{"formula": "CdGa₂SnAs₄", "sg": "I-4, #82", "case": "partner: Zn(0001)", "xc": "r²SCAN+rVV10", "r2SCAN+rVV10 work of adhesion W_ad with Zn(0001) [J m-2]": 0.72, "ratio of work of adhesion to work of cohesion for the interface with Zn(0001) (DFT, r2SCAN+rVV10)": 0.603, "interface energy with Zn(0001) (r2SCAN+rVV10) [J m-2]": 0.70}
{"formula": "Nb₂GaC MAX phase", "sg": "P6₃/mmc, #194", "xc": "r²SCAN+rVV10", "r2SCAN+rVV10 work of adhesion W_ad with Zn(0001) [J m-2]": 3.54}